rev-vdW-DF2//r²SCAN+rVV10 run on Cl-covered Si(110), reaction GeH2(g) + Cl* → GeH2Cl* (insertion in a surface bond) at a surface Si atom, 1.25 nm² cell (remark: not checked against measurements; includes the strain of a crowded layer) finished: binding energy before reaction (negative if bound) = -0.44 eV, reaction energy from separated reactants to product = -0.13 eV
RPBE//r²SCAN+rVV10 run on α-cristobalite SiO2(101) with 4.9 single silanols per nm², etch step (*O)3Sn(OH) + HCl(g) → (*O)3SnCl + H2O(g) (HCl replacing OH; Sn in place of the reacting Si atom), 1.63 nm² cell (remark: not checked against measurements) finished: binding energy of the reactant to the surface (negative if bound) = -0.16 eV, E(separated products) − E(separated reactants) = -0.56 eV, reaction energy from separated reactants to adsorbed products = -0.81 eV, E_des of the gaseous product = 0.25 eV
RPBE//r²SCAN+rVV10 run on Si(001)-(2×1) with all other surface sites capped by H, reaction AsH2C(CH3)3(g) → AsHC(CH3)3* + H* (dissociative adsorption; AsHC(CH3)3 goes to the Si atom and H to the Ge atom) at the two atoms of one dimer (bare Si and bare Ge), slab model with a 2.36 nm² lateral cell (remark: not checked against measurements) finished: binding energy before reaction (negative if bound) = -0.43 eV, reaction energy from separated reactants to product = -1.15 eV